DFT results

Calculations on Y3CoO6 (Cmc21) with DFT-r2SCAN yield a maximum local spin moment of 2.920 μ_B.

With PET-MAD-S 1.6 (machine-learned potential), we obtain for Zr₂Ge₂PCl (#99) a B0 of 111 GPa.